First-principles data

* Pd2Pb (No. 194): PET-OMat-S (machine-learned potential) elastic constant C44 6.48 GPa, Poisson's ratio (Hill average) 0.443, longitudinal speed of sound in a polycrystal 3.213 km/s, transverse speed of sound in a polycrystal 1.031 km/s, elastic Debye temperature 131.9 K
* BSe (No. 42): rev-vdW-DF2 volume 16.5 Å³ per atom
* NiPdSi2 (No. 26): MACE-MPA-0 (machine-learned potential) volume 13.4 Å³ per atom
* ScSb3Se4Te2, isolated sheet, uniaxial strain εyy = +1%, y in-plane and ⊥ shortest lattice vector: DFT-LDA (remark: doubtful) electron affinity 5.00 eV
* PbHg3Te4 (No. 121): DFT-LDA energy of formation -0.10 eV per atom
* ordered Sr0.5Ca0.5N2 (No. 5), under an applied pressure of 8 GPa: r²SCAN longest distance from N to its first shell of neighbours 1.233 Å, change in volume -8.616 %
* Mo3S2Te4 (P3m1): r²SCAN+D3(BJ) lattice constant a 3.401 Å, lattice constant c 20.94 Å, density 6.827 g/cm³, mean distance to the nearest neighbour 2.619 Å, shortest distance from Te to its first shell of neighbours 2.697 Å, longest distance from Te to its first shell of neighbours 2.697 Å
* Pb2ZrSnO6 (No. 25), (001) biaxial strain, ε = +2%: r²SCAN volume 14.5 Å³ per atom
* Sr3SiS (No. 221): HSE theoretical smallest direct gap 0.444 eV
* Mg2GaAl3O8 (No. 160), (10-10) biaxial strain, ε = -2.4%: r²SCAN volume 9.3 Å³ per atom
* TaSe5 (No. 63): rVV10 density of states within about 0.4 eV of the Fermi level 0.405 states/eV per atom
* LaAu2Li2 (I4/mmm), +0.8% biaxial strain in the (001) plane: TM volume 20.7 Å³ per atom
* KBi2NbO6 (No. 146): GGA-PBEsol (remark: doubtful) hole mass (harmonic mean over directions) 3.843 m_e
* Ba2P2O7 (C2/m): MACE-MPA-0 (machine-learned potential) lowest optical phonon at the zone centre (negative if imaginary) -44.10 cm⁻¹
* LiRhSe2 (No. 164), under an applied pressure of 8 GPa: HSE theoretical smallest direct gap 1.478 eV
* NbVRu3Pb2 (R3m): PET-OMAD-S (machine-learned potential) bulk modulus 183 GPa